First-principles data

According to DFT (r2SCAN), a (110)-oriented surface of Ti3CoPd2Ge3 (space group Amm2, No. 38) (thickness t = 5.3 Å) has a work function Φ of 4.41 eV. According to DFT (PBE), a (010)-oriented surface of Pt3Ge (space group C2/m, No. 12) (thickness t = 11.7 Å) has a work function Φ of 4.98 eV. At the DFT (LDA) level, a (001)-oriented surface of ZrTa2C3 (space group I4/mmm, No. 139) (thickness t = 6.8 Å) shows a work function Φ of 3.69 eV. According to DFT (LDA), a (11-20)-oriented surface of ZrMoN2 (space group P-6m2, No. 187) (thickness t = 5.9 Å) has a work function Φ of 3.52 eV. At the DFT (r2SCAN) level, the (10-11) surface of α-MoB2 (space group P6/mmm) (4.1 Å film) shows a work function Φ of 4.86 eV. According to DFT (PBE), a (100)-oriented surface of indium bismuthide (space group P4/nmm, No. 129) (thickness t = 12.2 Å) has a work function Φ of 3.97 eV. At the rVV10 level, a two-dimensional crystal of TaMoSe4 shows a work function Φ of 5.50 eV. At the DFT (PBEsol) level, a (010)-oriented surface of Hf2Ti2NbN5 (space group Imm2, No. 44) (thickness t = 8.8 Å) shows a work function Φ of 2.68 eV.